Simulation summary

Formula & Symmetry & Case & Theory & Result \\
\hline
LaCo & P6$_3$/mmc, hexagonal & biaxially strained by +1% in the (0001) plane & PBEsol+SOC & computed band gap 0.0 eV \\
fluorite-type PtSn$_2$ & - & strained +6.75% in shear between [110] and [001] & AM05 & density of states within about 0.2 eV of the Fermi level 0.358 states/eV per atom; mean Fermi velocity 8.264 10⁵ m/s; energy relative to the unstrained cell 9.507 meV/atom; shear stress 2.003 GPa \\